Computed values

DFT (PBEsol) run on tetragonal Y5PdAl4 in P4/mmm finished: density of states within about 0.2 eV of the Fermi level = 0.355 states/eV per atom, shear modulus (Hill average) = 36.55 GPa, Young's modulus (Hill average) = 93.85 GPa, elastic constant C11 = 102.5 GPa, elastic constant C12 = 57.32 GPa, elastic constant C13 = 60.58 GPa
DFT (PBEsol) run on CaBe2Ge2-type CeNi2As2, (1 0 0)-oriented surface, 4.2 Å thick film finished: density of states within about 0.2 eV of the Fermi level = 1.615 states/eV per atom
r2SCAN meta-GGA run on Ti3Se4 in C2/m, (110) surface, 6.7 Å film finished: density of states within about 0.2 eV of the Fermi level = 0.769 states/eV per atom
LDA (VWN) run on rhombohedral Ti2CSb in R-3m, (11-20)-oriented surface, 8.0 Å thick film finished: density of states within about 0.2 eV of the Fermi level = 0.792 states/eV per atom
r2SCAN meta-GGA run on TaVB3 in Cmcm, (001) surface, 4.6 Å film finished: density of states within about 0.2 eV of the Fermi level = 0.462 states/eV per atom
MGGAC run on TaPt in P4/mmm finished: density of states within about 0.2 eV of the Fermi level = 0.521 states/eV per atom, mean Fermi velocity = 6.727 10⁵ m/s
HISS+SOC run on Y2IrSi2 in P4/mbm, (100) surface, 6.4 Å film finished: density of states within about 0.2 eV of the Fermi level = 0.618 states/eV per atom
HSE06 hybrid DFT run on eta-Mn3N2, (1 1 0)-oriented surface, 5.9 Å thick film (remark: not the ground state) finished: density of states within about 0.2 eV of the Fermi level = 0.256 states/eV per atom, spin polarisation near the Fermi level = 43.51 %, largest spin moment on one atom = 3.968 μB